Calculated properties

formula, symmetry, case, theory, wire-grid extinction ratio at 285 nm [dB], wire-grid transmittance at 285 nm [%]
Mo3O8, Cmmm, "gap: HSE06, wavelength: 285, period: 100, width: 30, height: 150", "Meep, on r2SCAN", 33.1, 52